First-principles data

1. Mg3Y3Zn2Al (space group P-62m, no. 189): r2SCAN formation energy -0.3 eV/atom
2. In2AlGaS4 (space group C2): AM05 (remark: doubtful: it relaxed to a cell whose proportions differ from the given one's by over 8%) volume 29 Å³/atom
3. Li2HgSnSeTe3 (space group Cm, no. 8), [010] axis strained uniaxially by +0.8%: HSE06 (remark: without LO-TO splitting) highest zone-center phonon 343 cm-1
4. LaAuZnSb2 (space group P3m1): PET-OMat-S (machine-learned potential) bulk modulus 50 GPa